First-principles data

atomic H on the Si-terminated C49-TiSi2(021) surface, axes a < c < b, the most weakly bound atom of an adsorbed layer of 9.8 H atoms/nm² (8 per cell), with the others left on the surface, most stable site | rev-vdW-DF2 (remark: the real surface would probably be partly covered by its own adatoms) | frequency ν of the softest of the three localized H modes with the host held fixed: 600 1/cm | median of the three hydrogen vibration frequencies in the rigid-lattice approximation: 1014 1/cm | highest of the three vibrational frequencies of H (host atoms fixed): 1395 1/cm